DFT results

Crystal	Space group	System	Theory	Remark	Highest optical phonon frequency at Γ [cm^-1]	experimental value
Ag2Ca3Ga	P4/mmm	-	DFT (LDA)	without LO-TO splitting	190	-
Co3GaMg2	R-3m	+1% (0001) biaxial strain	SevenNet-l3i5 (machine-learned potential)	without LO-TO splitting	312	-
AuKRbSb	P21/m	-	PET-OMAD-S (machine-learned potential)	without LO-TO splitting	180	-
AgNb2	Fmmm	using the Nb2Cu cell parameters	DFT-PBEsol	without LO-TO splitting	259	-
Ni5Zr	Cmmm	ε_[010] = +1.6%, uniaxial	DFT-PBEsol	without LO-TO splitting	262	-
BInSb2	P-4m2	ε_[100] = +1%, uniaxial	DFT-PBEsol	without LO-TO splitting	491	-
AuLa2O2	I4/mmm	-	MACE-MPA-0 (machine-learned potential)	without LO-TO splitting	390	-
PdAl	Pmmn	-	PET-OMat-S (machine-learned potential)	without LO-TO splitting	294	-
As2Ca3P	P-62m	-	SevenNet-0 (machine-learned potential)	without LO-TO splitting	389	-
NiSn4	I4/mmm	-1.2% biaxial strain in the (001) plane	DFT-PBEsol	without LO-TO splitting	183	-
rhombohedral Bi	R-3m	+1.6% biaxial strain in the (11-20) plane, other dimensions held	PET-OMat-S (machine-learned potential)	without LO-TO splitting	92	unstrained Bi (A7, R-3m): highest zone-centre phonon 2.9 THz (A1g mode, pump-probe coherent phonon)
RbS2Tl3	P-4m2	under 0.5 GPa	DFT (r2SCAN)	without LO-TO splitting	183	-